Calculated properties

[LAK] WAu3 in Pmmn, -0.75% uniaxial strain along [010]: density of electronic states g(E) within roughly 0.2 eV on either side of the Fermi level = 1.014 states/eV per atom
[WC] beta-Cr2N in P-31m: density of electronic states g(E) within roughly 0.2 eV on either side of the Fermi level = 1.055 states/eV per atom
[DFT-PBEsol] V4ZrC4 in I4/m: density of electronic states g(E) within roughly 0.2 eV on either side of the Fermi level = 0.562 states/eV per atom
[DFT (r2SCAN)] Hf5Ga2N3 in R-3m: density of electronic states g(E) within roughly 0.2 eV on either side of the Fermi level = 0.302 states/eV per atom
[DFT-PBEsol] Gd2Cu2AlGa5 in Amm2: density of electronic states g(E) within roughly 0.2 eV on either side of the Fermi level = 0.310 states/eV per atom, maximum site-projected spin moment = 6.969 μB
[DFT-PBEsol] NiCo2Cu2Al in Imm2: density of electronic states g(E) within roughly 0.2 eV on either side of the Fermi level = 0.910 states/eV per atom, DOS spin polarization near EF = -49.17 %, maximum site-projected spin moment = 1.390 μB
[hybrid DFT (HSE06)] NiAgPd2In2 in P3m1, +1% biaxial strain in the (11-20) plane: density of electronic states g(E) within roughly 0.2 eV on either side of the Fermi level = 0.331 states/eV per atom, E_strain = 1.455 meV atom⁻¹, mean in-plane stress (negative in compression) = 1.576 GPa
[DFT (r2SCAN)] ZnHgSb in P6_3mc, lattice fixed to that of ZnAuSb (remark: doubtful): density of electronic states g(E) within roughly 0.2 eV on either side of the Fermi level = 0.300 states/eV per atom
[WC] TaWMo4RuIr in Pmm2: density of electronic states g(E) within roughly 0.2 eV on either side of the Fermi level = 1.109 states/eV per atom
[optB86b-vdW] SrCd5P4 in P-3m1: density of electronic states g(E) within roughly 0.2 eV on either side of the Fermi level = 0.105 states/eV per atom
[HSE12] TiTaNiGe5 in P4/mmm: density of electronic states g(E) within roughly 0.2 eV on either side of the Fermi level = 0.366 states/eV per atom
[DFT (r2SCAN)] MgHf3N4 in I4/mmm, +1.5% [001] uniaxial strain: density of electronic states g(E) within roughly 0.2 eV on either side of the Fermi level = 0.189 states/eV per atom, E_strain = 3.370 meV atom⁻¹, uniaxial stress σ (positive in tension) = 6.641 GPa
[DFT (LDA)] Co6PtPd in P4/mmm, ε = +3.6% along [110], all other strain components zero: density of electronic states g(E) within roughly 0.2 eV on either side of the Fermi level = 1.188 states/eV per atom, DOS spin polarization near EF = -73.53 %, maximum site-projected spin moment = 1.840 μB
[PBEsol+SOC] TiMnIrPt in Pmmm: density of electronic states g(E) within roughly 0.2 eV on either side of the Fermi level = 0.895 states/eV per atom, maximum site-projected spin moment = 2.559 μB, largest absolute orbital contribution to an atom's magnetic moment = 0.067 μB
[r²SCAN-L] MgScAu in P-62m: density of electronic states g(E) within roughly 0.2 eV on either side of the Fermi level = 0.901 states/eV per atom
[DFT (r2SCAN)] C54 TiGe2 in Fddd, +1.5% uniaxial strain along [010]: density of electronic states g(E) within roughly 0.2 eV on either side of the Fermi level = 0.339 states/eV per atom, E_strain = 2.240 meV atom⁻¹, uniaxial stress σ (positive in tension) = 3.268 GPa
[optPBE-vdW] Zr2Ir3CuSi4 in P-4m2: density of electronic states g(E) within roughly 0.2 eV on either side of the Fermi level = 0.452 states/eV per atom
[r²SCAN+D3(BJ)-ATM] Sc5Cu4Al in P4/mmm, +1.5% [100] uniaxial strain: density of electronic states g(E) within roughly 0.2 eV on either side of the Fermi level = 0.656 states/eV per atom
[DFT-PBEsol] Ta2S5 in Cmmm: density of electronic states g(E) within roughly 0.2 eV on either side of the Fermi level = 0.529 states/eV per atom, Voigt–Reuss–Hill shear modulus = 39.53 GPa, E_VRH = 102.4 GPa, Poisson's ratio νH in the Hill approximation = 0.295, vL (polycrystal) = 5.110 km s⁻¹, transverse sound velocity vt of the polycrystalline aggregate = 2.756 km s⁻¹
[DFT-PBEsol] VZnCd2Ga3 in C2/m: density of electronic states g(E) within roughly 0.2 eV on either side of the Fermi level = 0.321 states/eV per atom
[DFT (LDA)] Sc4Zr2Al2SiC in I4/mmm, -1.2% [100] uniaxial strain: density of electronic states g(E) within roughly 0.2 eV on either side of the Fermi level = 0.479 states/eV per atom
[BEEF-vdW] UNiBi2 in P4/nmm (remark: not the ground state): density of electronic states g(E) within roughly 0.2 eV on either side of the Fermi level = 1.235 states/eV per atom, DOS spin polarization near EF = 52.37 %, maximum site-projected spin moment = 2.389 μB
[DFT (LDA)] Bi3S4 in R-3m, (0001) plane strained biaxially by -1.6%: density of electronic states g(E) within roughly 0.2 eV on either side of the Fermi level = 0.409 states/eV per atom, mean in-plane stress (negative in compression) = -1.194 GPa
[DFT (r2SCAN)] Y3Zn2Ga in P-3m1, (0001) plane strained biaxially by +1.6%: density of electronic states g(E) within roughly 0.2 eV on either side of the Fermi level = 0.736 states/eV per atom, E_strain = 5.614 meV atom⁻¹, mean in-plane stress (negative in compression) = 2.419 GPa
[DFT (r2SCAN)] CsCl-type TiRu, -0.5% [111] uniaxial strain: density of electronic states g(E) within roughly 0.2 eV on either side of the Fermi level = 0.232 states/eV per atom, Fermi-surface average of vF = 6.970 10⁵ m/s, E_strain = 0.319 meV atom⁻¹, uniaxial stress σ (positive in tension) = -1.174 GPa
[DFT (r2SCAN)] WIrCoCu in F-43m: density of electronic states g(E) within roughly 0.2 eV on either side of the Fermi level = 0.559 states/eV per atom, Fermi-surface average of vF = 3.108 10⁵ m/s, DOS spin polarization near EF = 63.99 %, maximum site-projected spin moment = 1.404 μB
[r²SCAN+SOC] Sc4AuCu2Ga in R-3m: density of electronic states g(E) within roughly 0.2 eV on either side of the Fermi level = 0.641 states/eV per atom
[optB88-vdW] Ta3VCo2 in Fmm2: density of electronic states g(E) within roughly 0.2 eV on either side of the Fermi level = 0.924 states/eV per atom
[DFT (r2SCAN)] Ba3Al2In4 in C2/m: density of electronic states g(E) within roughly 0.2 eV on either side of the Fermi level = 0.462 states/eV per atom
[DFT (r2SCAN)] RhPdAs in P4/nmm, -0.8% uniaxial strain along [100]: density of electronic states g(E) within roughly 0.2 eV on either side of the Fermi level = 0.144 states/eV per atom, E_strain = 0.378 meV atom⁻¹, uniaxial stress σ (positive in tension) = -1.042 GPa
[DFT (LDA)] AsSe2 in R-3m, on the lattice of SbSe2: density of electronic states g(E) within roughly 0.2 eV on either side of the Fermi level = 0.737 states/eV per atom
[DFT-PBEsol] NbPt in Pmma, [010]–[001] shear strain: +3.6%: density of electronic states g(E) within roughly 0.2 eV on either side of the Fermi level = 0.849 states/eV per atom, Fermi-surface average of vF = 4.046 10⁵ m/s, E_strain = 5.213 meV atom⁻¹, shear stress σs = 2.901 GPa